Calculated properties

According to harmonic transition-state theory on RPBE//rev-vdW-DF2, loss of CH₃ from adsorbed AlH(CH₃)₂, giving AlH(CH₃)* and CH₃*, on Al-terminated RuAl(100) already carrying 11.2 CO per nm² (cell cross-section 1.07 nm^2) (remark: an adsorbed state may be short-lived; the layer rearranges into a higher form than its reference, and a lower one may exist; the barrier may be too low, as DFT didn't follow the whole path; the reactant is unbound in this method, so this means little) has a 200 °C forward rate constant, log10(k/s⁻¹) of -23.5, a 300 °C forward rate constant, log10(k/s⁻¹) of -17.5 and a 400 °C forward rate constant, log10(k/s⁻¹) of -13.3.
According to harmonic transition-state theory on r2SCAN+rVV10//rev-vdW-DF2, the reaction Al(acac)Cl2* → AlCl2* + acac* on Al/Cu-terminated η2-CuAl(001) (axes b < c < a) (acac: acetylacetonate) (remark: the same calculation in rev-vdW-DF2 missed its lab check on barriers; the saddle has no imaginary mode on a rigid slab; the barrier may be too low, as DFT didn't follow the whole path) has a 200 °C forward rate constant, log10(k/s⁻¹) of -5.0, a 300 °C forward rate constant, log10(k/s⁻¹) of -1.8, a 400 °C forward rate constant, log10(k/s⁻¹) of 0.5, a log10 k_b (s⁻¹ per site, unit coverages) at 300 °C of 4.5 and a log10 of the reactive sticking probability at 300 °C of -0.2.
According to harmonic transition-state theory on rev-vdW-DF2, SiH₂I₂* → SiHI₂* + H* on F-precovered, Si-terminated tetragonal MoSi₂(112) (14.5 F/nm²) (cell cross-section 1.24 nm^2) (remark: this method missed its lab check on clean surfaces' barriers; the surface itself rearranges; an adsorbed state may be short-lived; the layer has a lower arrangement that the search missed; the layer rearranges into a higher form than its reference, and a lower one may exist; may include a further rebuilding of the surface) has a 200 °C forward rate constant, log10(k/s⁻¹) of -0.4, a 300 °C forward rate constant, log10(k/s⁻¹) of 1.8 and a 400 °C forward rate constant, log10(k/s⁻¹) of 3.4.
According to harmonic transition-state theory on optB88-vdW//rev-vdW-DF2, the reaction Mo(C6H6)(CO)3* + O* → Mo(CO)3* + cyclo[CH(O)CHCHCHCHCH]* on Mo(110) precovered with 9.1 O per nm² (cell cross-section 1.75 nm^2) (remark: the same calculation in rev-vdW-DF2 missed its lab check on clean surfaces' barriers; the path's real top is probably higher; only an estimate, as no saddle converged; may be too fast, as any rise to the separated fragments isn't counted) has a log10 of the forward rate constant in s⁻¹ at 200 °C, per site at unit coverages of -32.3, a log10 of the forward rate constant in s⁻¹ at 300 °C, per site at unit coverages of -24.4 and a log10 of the forward rate constant in s⁻¹ at 400 °C, per site at unit coverages of -18.8.
According to harmonic transition-state theory on r2SCAN+rVV10//rev-vdW-DF2, the surface reaction HF_ads + O_ads → OH_ads + F_ads on Ir(100) (remark: the same calculation in rev-vdW-DF2 missed its lab check on barriers; no saddle was found on the path) has a log10 of the forward rate constant in s⁻¹ at 200 °C, per site at unit coverages of 11.5, a log10 of the forward rate constant in s⁻¹ at 300 °C, per site at unit coverages of 11.6 and a log10 of the forward rate constant in s⁻¹ at 400 °C, per site at unit coverages of 11.6.
At the harmonic transition-state theory on r2SCAN+rVV10//rev-vdW-DF2 level, loss of CO from adsorbed Ni(CO)₄, giving Ni(CO)₃* and CO*, on Si-terminated NiSi₂(111) already carrying 2.6 N(CH₃)₂ per nm² (cell cross-section 1.15 nm^2) (remark: the same calculation in rev-vdW-DF2 missed its lab check on clean surfaces' barriers; an adsorbed state may be short-lived; may be too fast, as any rise to the separated fragments isn't counted) shows a 200 °C forward rate constant, log10(k/s⁻¹) of 2.1, a 300 °C forward rate constant, log10(k/s⁻¹) of 3.6 and a 400 °C forward rate constant, log10(k/s⁻¹) of 4.7.
At the harmonic transition-state theory on rev-vdW-DF2 level, the elementary step HCOOH* ⟶ HCOO* + H* on a Ru(0001) surface precovered with 2,3-dimethylbutadiene at 1.3 nm⁻² (1.59 nm² cell, dmbd: 2,3-dimethylbutadiene) (remark: this method missed its lab check on clean surfaces' barriers) shows a 200 °C forward rate constant, log10(k/s⁻¹) of 12.5, a 300 °C forward rate constant, log10(k/s⁻¹) of 12.6, a 400 °C forward rate constant, log10(k/s⁻¹) of 12.7 and a log10 k_b (s⁻¹ per site, unit coverages) at 300 °C of 2.5.
According to harmonic transition-state theory on rev-vdW-DF2, the reaction Rh(EtCp)(chd)* → Rh(EtCp)* + chd* on Rh(211) precovered with 1.1 (EtCp) per nm² (1.78 nm² cell, chd: 1,3-cyclohexadiene) (remark: this method missed its lab check on clean surfaces' barriers; an adsorbate's ring lies on the surface, and has nearly left its metal; DFT didn't follow the whole path; may be too fast, as any rise to the separated fragments isn't counted) has a 200 °C forward rate constant, log10(k/s⁻¹) of 11.1, a 300 °C forward rate constant, log10(k/s⁻¹) of 11.6 and a 400 °C forward rate constant, log10(k/s⁻¹) of 11.9.
According to harmonic transition-state theory on RPBE//rev-vdW-DF2, H transfer from adsorbed CpH to the Al-terminated NiAl(100) surface to leave adsorbed Cp has a 200 °C forward rate constant, log10(k/s⁻¹) of 3.6, a 300 °C forward rate constant, log10(k/s⁻¹) of 5.5, a 400 °C forward rate constant, log10(k/s⁻¹) of 6.8, a log10 k_b (s⁻¹ per site, unit coverages) at 300 °C of 3.1 and a log10 of the reactive sticking probability at 300 °C of -0.1.
According to harmonic transition-state theory on rev-vdW-DF2, the reaction Hf(cyclo[CCHCHCHCH])CpCl* → Hf(cyclo[CCHCHCHCH])Cl* + (Cp)* on Hf/N-terminated HfN(100) (remark: this method missed its lab check on barriers) has a 200 °C forward rate constant, log10(k/s⁻¹) of 1.0, a 300 °C forward rate constant, log10(k/s⁻¹) of 3.0, a 400 °C forward rate constant, log10(k/s⁻¹) of 4.5 and a log10 k_b (s⁻¹ per site, unit coverages) at 300 °C of 4.4.
At the harmonic transition-state theory on optB88-vdW//rev-vdW-DF2 level, Ti(CH₃)Cl₃(ads) → Ti(CH₃)Cl₂(ads) + Cl(ads) on TiSi₂(111) (C54 phase, Si termination, Si precoverage 8.8 nm⁻²) (cell cross-section 1.36 nm^2) (remark: the same calculation in rev-vdW-DF2 missed its lab check on clean surfaces' barriers; may be too fast, as any rise to the separated fragments isn't counted) shows a 200 °C forward rate constant, log10(k/s⁻¹) of 8.0, a 300 °C forward rate constant, log10(k/s⁻¹) of 8.8, a 400 °C forward rate constant, log10(k/s⁻¹) of 9.4 and a log10 of the reactive sticking probability at 300 °C of -2.9.
At the harmonic transition-state theory on rev-vdW-DF2 level, the reaction AlH(Cp)* → AlH* + (Cp)* on Al/Rh-terminated RhAl(110) (remark: this method missed its lab check on barriers; an adsorbate's ring lies on the surface, and has nearly left its metal) shows a 200 °C forward rate constant, log10(k/s⁻¹) of 10.5, a 300 °C forward rate constant, log10(k/s⁻¹) of 11.0 and a 400 °C forward rate constant, log10(k/s⁻¹) of 11.4.
At the harmonic transition-state theory on optB88-vdW//rev-vdW-DF2 level, the reaction Co(EtCp)2* → Co(cyclo[C(CHCH3)CHCHCHCH])(EtCp)* + H* on Si-terminated CoSi2(111) precovered with 2.7 N(CH3)2 per nm² (cell cross-section 1.49 nm^2) (remark: the same calculation in rev-vdW-DF2 missed its lab check on clean surfaces' barriers; may be too fast, as any rise to the separated fragments isn't counted) shows a 200 °C forward rate constant, log10(k/s⁻¹) of 0.8, a 300 °C forward rate constant, log10(k/s⁻¹) of 3.0, a 400 °C forward rate constant, log10(k/s⁻¹) of 4.5 and a decadic logarithm of the reactive sticking coefficient at 300 °C in the absence of blocking by the layer of -2.2.
At the harmonic transition-state theory on RPBE//rev-vdW-DF2 level, the reaction Si2Cl6* → 2 SiCl3* on Ni-terminated δ-Ni2Si(100) (axes b < a < c) precovered with 13.4 Si per nm² (1.05 nm² cell) (remark: a lower path, on which other bonds change too, may exist; only an estimate, as no saddle converged; the reactant is unbound in this method, so this means little) shows a 200 °C forward rate constant, log10(k/s⁻¹) of -3.0, a 300 °C forward rate constant, log10(k/s⁻¹) of -0.3 and a 400 °C forward rate constant, log10(k/s⁻¹) of 1.6.
At the harmonic transition-state theory on RPBE//rev-vdW-DF2 level, the elementary step Si₂Cl₆* → SiCl₂SiCl₃* + Cl* on NiSi(111) (Ni/Si termination) precovered with 1.9 cyclopentadienyl (Cp) per nm² (cell cross-section 1.54 nm^2) (remark: may be too fast, as any rise to the separated fragments isn't counted; the reactant is unbound in this method, so this means little) shows a 200 °C forward rate constant, log10(k/s⁻¹) of 1.2, a 300 °C forward rate constant, log10(k/s⁻¹) of 3.1 and a 400 °C forward rate constant, log10(k/s⁻¹) of 4.5.
At the harmonic transition-state theory on RPBE//rev-vdW-DF2 level, the reaction Si3H8* → SiH3SiH2* + SiH3* on Si-terminated tetragonal WSi2(112) precovered with 14.5 F per nm² (1.24 nm² cell) (remark: the surface itself rearranges; the layer rearranges into a lower form than its reference; the layer has a lower arrangement that the search missed; counts from the reactant's rearranged layer; may include a further rebuilding of the surface; a lower path may have been missed; only an estimate, as no saddle converged; the reactant is unbound in this method, so this means little) shows a 200 °C forward rate constant, log10(k/s⁻¹) of -29.1, a 300 °C forward rate constant, log10(k/s⁻¹) of -22.2 and a 400 °C forward rate constant, log10(k/s⁻¹) of -17.4.
According to harmonic transition-state theory on r2SCAN+rVV10//rev-vdW-DF2, SiHCl₃* → SiCl₃* + H* on Si/Ti-terminated Ti₅Si₃(0001) (remark: the same calculation in rev-vdW-DF2 missed its lab check on barriers; run without spin, with rev-vdW-DF2's change with spin added; the program warned about an electronic state; it probably has a faster way to split) has a 200 °C forward rate constant, log10(k/s⁻¹) of 9.7, a 300 °C forward rate constant, log10(k/s⁻¹) of 10.2, a 400 °C forward rate constant, log10(k/s⁻¹) of 10.6, a log10 k_b (s⁻¹ per site, unit coverages) at 300 °C of -3.0 and a log10 of the reactive sticking probability at 300 °C of 0.0.
At the harmonic transition-state theory on optB88-vdW//rev-vdW-DF2 level, the reaction Ti(N(CH3)2)2Cl2* → Ti(CH3NCH2)(N(CH3)2)Cl2* + H* on Al-terminated γ-TiAl(110) precovered with 6.6 H per nm² (cell cross-section 1.37 nm^2) (remark: the same calculation in rev-vdW-DF2 missed its lab check on clean surfaces' barriers; the layer rearranges into a lower form than its reference; the layer has a lower arrangement that the search missed; counts from the reactant's rearranged layer; the top may be too high, as its layer is in a higher form than the reactant's; may be too fast, as any rise to the separated fragments isn't counted) shows a 200 °C forward rate constant, log10(k/s⁻¹) of -2.8, a 300 °C forward rate constant, log10(k/s⁻¹) of 0.1 and a 400 °C forward rate constant, log10(k/s⁻¹) of 2.2.
According to harmonic transition-state theory on rev-vdW-DF2, the splitting of surface-bound AlH into adsorbed aluminum and hydrogen atoms on Pt(111) (remark: this method missed its lab check on barriers; no saddle, as the path falls straight to the products) has a 200 °C forward rate constant, log10(k/s⁻¹) of 11.2, a 300 °C forward rate constant, log10(k/s⁻¹) of 11.6, a 400 °C forward rate constant, log10(k/s⁻¹) of 11.8 and a log10 k_b (s⁻¹ per site, unit coverages) at 300 °C of 11.3.
At the harmonic transition-state theory on RPBE//rev-vdW-DF2 level, the reaction Me-amd* → CH3NC(CH2)NCH3* + H* on Al/Cu-terminated θ-CuAl2(101) (Me-amd: N,N'-dimethylacetamidinate) shows a 200 °C forward rate constant, log10(k/s⁻¹) of -3.8, a 300 °C forward rate constant, log10(k/s⁻¹) of -1.0, a 400 °C forward rate constant, log10(k/s⁻¹) of 1.0 and a log10 k_b (s⁻¹ per site, unit coverages) at 300 °C of 5.7.
According to harmonic transition-state theory on r2SCAN+rVV10//rev-vdW-DF2, the reaction PtF6* + H* → PtF5* + HF* on Si-terminated PtSi(011) (axes b < a < c) precovered with 2.5 H per nm² (cell cross-section 1.58 nm^2) (remark: the same calculation in rev-vdW-DF2 missed its lab check on clean surfaces' barriers; it may split as it lands; a lower path, on which other bonds change too, may exist; the path may rise further; only an estimate, as no saddle converged; may be too fast, as any rise to the separated fragments isn't counted; further bonds break past the saddle) has a log10 of the forward rate constant in s⁻¹ at 200 °C, per site at unit coverages of 0.1, a log10 of the forward rate constant in s⁻¹ at 300 °C, per site at unit coverages of 2.4 and a log10 of the forward rate constant in s⁻¹ at 400 °C, per site at unit coverages of 4.0.
At the harmonic transition-state theory on rev-vdW-DF2 level, the Al–I scission step Al(CH₃CH(CH₂)CH₃)2I* → Al(CH₃CH(CH₂)CH₃)2* + I* on the Al-terminated D023 ZrAl₃(110) slab (remark: this method missed its lab check on barriers) shows a 200 °C forward rate constant, log10(k/s⁻¹) of 8.4, a 300 °C forward rate constant, log10(k/s⁻¹) of 9.3, a 400 °C forward rate constant, log10(k/s⁻¹) of 10.0, a log10 k_b (s⁻¹ per site, unit coverages) at 300 °C of 5.5 and a log10 of the reactive sticking probability at 300 °C of 0.0.
At the harmonic transition-state theory on r2SCAN+rVV10//rev-vdW-DF2 level, the reaction Sc(Me-amd)Cp2* → Sc(CH3NC(CH3)NCH2)Cp2* + H* on Al/Sc-terminated Al3Sc(111) precovered with 2.0 Me-amd per nm² (2.03 nm² cell, Me-amd: N,N'-dimethylacetamidinate) (remark: the same calculation in rev-vdW-DF2 missed its lab check on clean surfaces' barriers; may be too fast, as any rise to the separated fragments isn't counted) shows a 200 °C forward rate constant, log10(k/s⁻¹) of -1.5, a 300 °C forward rate constant, log10(k/s⁻¹) of 0.9, a 400 °C forward rate constant, log10(k/s⁻¹) of 2.6 and a decadic logarithm of the reactive sticking coefficient at 300 °C in the absence of blocking by the layer of -10.3.